Computed values

formula; case; functional; remark; core-level V 2p3/2 binding-energy shift (relative to V bonded to 4 O in gaseous VO(OiPr)3) [eV]
(101) surface of α-cristobalite SiO2 with a single-silanol density of 4.9 nm⁻²; "V atom (in C3H8O2V; bonded to 2 O and H, and to O of the surface) of the adsorbed product of the step O-VO(OiPr)2* → O-VHO(OiPr)* + Me2C=O (earlier: VO(OiPr)3 binds at O-H and loses OiPr as iPrOH), adsorbed at a surface density of 0.61 × 10¹⁴ per cm²"; HSE06 ΔSCF on r2SCAN+rVV10 geometries; "not checked against measurements; the product may have lower forms; less sure, as electrons probably drifted into a level that the hole pulls down; less sure for a transition metal in a compound"; 0.22